Calculated properties

HSE06 predicts that hexagonal magnesium imide in P6/m, hexagonal has an ε_inf of 2.91, an index of refraction (n) of 1.70, a refractive index anisotropy (Δn) of 0.048, an electronic zero-frequency reflectivity R(0) of 0.068 and an electronic polarisability of 3.29 Å³ per formula unit. PBEsol with spin–orbit coupling predicts that tetragonal TiNb5Ir2 in P-4m2, tetragonal has a Drude plasma frequency of 4.0 eV, a r.m.s. band velocity at the Fermi level of 0.42 ×10⁶ m/s, a N_↑(EF) + N_↓(EF) of 0.57 per eV per atom, a λe-ph of 0.35, an electron-phonon coupling parameter for transport of 0.36 and a phonon energy at 50% of the integrated transport EPC strength λtr of 20 meV. r2SCAN predicts that SrSn(SO4)2 in P-3 (remark: has imaginary modes) has an ε_inf of 2.93, an index of refraction (n) of 1.71, a refractive index anisotropy (Δn) of 0.033, an electronic zero-frequency reflectivity R(0) of 0.069, an electronic polarisability of 17.4 Å³ per formula unit and a wavenumber of the highest-lying longitudinal polar phonon of 1208 cm-1. HSE06 with spin–orbit coupling predicts that valence-band holes in tetragonal BiAl2Se4 in P4/nnc, tetragonal has a thermopower at 900 K for a doping level of 1e+18 cm⁻³ of 793 μV/K, a thermopower at 900 K for a doping level of 1e+19 cm⁻³ of 594 μV/K, a thermopower at 900 K for a doping level of 1e+20 cm⁻³ of 396 μV/K and a thermopower at 900 K for a doping level of 1e+21 cm⁻³ of 196 μV/K.